{"compound": "Be4SeO3", "space_group": "P-43m", "method": "DFT (PBEsol)", "polycrystalline shear modulus in the Voigt-Reuss-Hill approximation [GPa]": 101.9, "isotropic Young's modulus in the Voigt–Reuss–Hill (VRH) scheme [GPa]": 250.4, "Γ-point frequency of the computational cell's topmost phonon branch [cm-1]": 936.5, "mixing enthalpy with respect to F4̄3m BeSe and F4̄3m BeO [meV atom⁻¹]": 417.6, "Poisson's ratio (Voigt–Reuss–Hill average)": 0.229, "polycrystalline longitudinal elastic wave velocity vl [km/s]": 8.835}
{"compound": "Co₆TiTa", "space_group": "P4/mmm", "method": "MACE-MPA-0 (machine-learned potential)", "second-order elastic constant C44 [GPa]": 142.8, "Poisson's ratio (Voigt–Reuss–Hill average)": 0.300, "polycrystalline longitudinal elastic wave velocity vl [km/s]": 5.799, "vt (polycrystal) [km/s]": 3.100, "Debye temperature from elastic constants [K]": 451.2}
{"compound": "AuCaSrBa₂", "space_group": "P4/mmm", "method": "DFT (PBEsol)", "basal-plane ρλ [10⁻¹⁶ Ω m²]": 34.72, "product of resistivity and electron mean free path along the c direction [10⁻¹⁶ Ω m²]": 32.08, "Poisson's ratio (Voigt–Reuss–Hill average)": 0.286, "polycrystalline longitudinal elastic wave velocity vl [km/s]": 2.763, "vt (polycrystal) [km/s]": 1.513, "Debye temperature from elastic constants [K]": 139.2}
{"compound": "Au2In3Ag", "space_group": "R3m", "method": "HISS", "calculated Eg [eV]": 0.00}